A Hf atom (bonded to 6 O at 2.03 to 2.29 Å and 1 Al at 3.33 Å; 4.0 Å from the defect's centre; 2.8 Å into the amorphous HfO2 from the electrode's outer plane) at C on O's site (0.4 Å outside the electrode's outer plane) in a stack of metal-insulator-metal stack (amorphous HfO2, Ti3AlC(001) electrodes) was studied in PBEsol ΔSCF on r2SCAN geometries (remark: atoms' shifts narrowly missed their lab check; one small model of the interface; includes a wider rearrangement of the stack; atoms move off their sites; the stack's own moments are left out; a final state screened by an electron from the metal, up to 1 eV under the poorly screened one; the oxide's binding energies are probably too high), where its difference of the Hf 4f binding energy from that of gaseous HfF4 (the solid's counted from the Fermi level, and the gas's from the vacuum level) equals -8.67 eV.
Within HSE06, interstitial H in amorphous Ga-Zn oxide (Ga:Zn = 2:1) (168-atom sample no. 3, Fermi level at the conduction band minimum, against ½H2) (remark: a learned potential made the glass; not checked against measurements) is found to have a formation energy at the most stable site (charge -1, counting only the hydride at -1) of 0.22 eV.
Within r2SCAN+rVV10, a C atom (bonded to H, 2 C and Ru, and to Hf of the surface) of intact adsorbed Ru(EtCp)2 on F-terminated monoclinic HfO2(001) (7.6 bridging F/nm²) (areal coverage of 0.95 per square nanometer) (remark: one of several forms of this termination; the surface is metastable, as it has a lower form) is found to have a bond length C-H of 1.08 Å, a shortest bond length C-C of 1.44 Å, a longest bond length C-C of 1.45 Å, a bond length C-Ru of 2.18 Å, a bond length C-Hf (to the surface) of 2.83 Å and a height above the adsorbate-free surface's top heavy atom of 1.4 Å.
Within PBEsol, Hf diffusing along the Σ11 (113)[1-10] STGB of fcc Rh (remark: the same calculation in r2SCAN missed its lab check) is found to have a segregation energy from its most stable site in bulk Rh (negative if bound) of -0.27 eV.
Within PBEsol on r2SCAN+rVV10 geometries, a shorted capacitor of polar (Pca21) Hf0.5Zr0.5O2 (001) between W(110) electrodes (8 cation planes thick, ordered alloy, bcc W strained to fit the film, abrupt single-domain model, polarization counted from cubic fluorite, with La in place of all the outermost cations and 1/2 O removed for each outermost cation at its top interface, polarized toward the top interface) (remark: not checked against measurements) is found to have a shift of the top interface's electron barrier from the stoichiometric interface's of -0.40 eV.
the reaction Al(C2H5)3* → Al(C2H5)2* + C2H5* on Al-terminated RuAl(100) precovered with 1.9 dmbd per nm² (1.61 nm² cell, dmbd: 2,3-dimethylbutadiene) was studied in optB88-vdW//rev-vdW-DF2 (remark: the same calculation in rev-vdW-DF2 missed its lab check on clean surfaces' barriers; the layer rearranges into a higher form than its reference, and a lower one may exist), where its activation barrier from the adsorbed reactant equals 1.47 eV and its energy of the transition state relative to the gas-phase reactant equals 0.42 eV.
An ordered monolayer of the phosphonic acid C8H19O3P (R-PO(OH)2 → RPO3H* + ½ H2, R = octyl) on clean β-Mo2N(001) (3.69 molecules per square nanometre, with 2 in the computational cell) was studied in r2SCAN+rVV10 on rev-vdW-DF2 geometries (remark: not checked against measurements; r2SCAN+rVV10's magnetism here may be an artefact), where its work function of the uncoated surface equals 3.80 eV.
Al(CH3)2Cl* + ZrI4* → Al(CH3)2ClI* + ZrI3* over Al-terminated ZrAl3(110) in the D0_23 structure was studied in r2SCAN+rVV10//rev-vdW-DF2 (remark: the same calculation in rev-vdW-DF2 missed its lab check; only an estimate, as no saddle converged), where its activation barrier from the separately adsorbed reactants equals 1.22 eV.
the aqueous reaction H2O2 + Hf(OH)3(NHHfF3) → HfF3(OOH) + Hf(OH)3(NH2) (undissociated molecules at 1 mol/L in pure water, no explicit solvent) was studied in LC-ωPBE-D3(BJ)/SMD//B3LYP-D4 (remark: checked against only a few measurements), where its Gibbs energy of reaction at 25 °C equals -54.0 kJ/mol.
the reaction Ta((CH3)3CN)(N(CH3)2)2(NH2)* → Ta((CH3)3CN)(N(CH3)2)2(NH)* + H* on N-terminated ε-TaN(10-11) was studied in harmonic transition-state theory on RPBE//rev-vdW-DF2, where its log10 of the forward rate constant in s⁻¹ (200 °C) equals 3.4, its log10 of the forward rate constant in s⁻¹ (300 °C) equals 5.1, its log10 of the forward rate constant in s⁻¹ (400 °C) equals 6.4 and its log10 of the backward rate constant in s⁻¹ (300 °C, per site at unit coverages) equals -4.7.
Within rev-vdW-DF2, an ordered monolayer of the aminosilane C11H19NSi (O-H* + R-SiMe2(NMe2) → O-SiMe2R* + HNMe2, R = benzyl) on α-quartz SiO2(0001) with 9.7 geminal silanols per nm² (remark: this kind of calculation missed its lab check) is found to have a packing density with the lowest energy per molecule (out of 1.95, 2.44 and 3.25) of 2.44 molecules/nm².
The reaction YI2* + F* + HI(g) → YI3* + HF(g) at a top Y atom (originally bonded to 8 F) on YF3 (010) surface (1.66 nm² supercell) was studied in rev-vdW-DF2//r2SCAN+rVV10 (remark: not checked against measurements), where its reaction energy of the ligand's uptake equals 0.33 eV.